* Ni$_{2}$Te (R3m, #160): r²SCAN magnetization M 0.00 μB/atom
* Co7NiGe16 (Fm-3m): r²SCAN magnetization M 0.00 μB/atom